Calculated properties

ordered LiBa0.5Sr0.25Ca0.25P (C2/m), +1.5% [100] uniaxial strain / HSE06 / theoretical bandgap energy: 1.62 eV